formula  system  functional  remark  indium-115 quadrupolar coupling C_Q [MHz]
non-crystalline In–Ga–Zn oxide with [In]:[Ga]:[Zn] = 3:1:1  In atom (bonded to 5 O; 3.14 Å from the defect) at interstitial H (charge +1; as a hydroxyl; nearest metals Ga at 2.5 Å, Zn at 2.6 Å, In at 2.7 Å, In at 2.9 Å and In at 3.1 Å)  HSE06 on r2SCAN geometries  such values missed their lab check, which had only other elements; a learned potential made the glass  211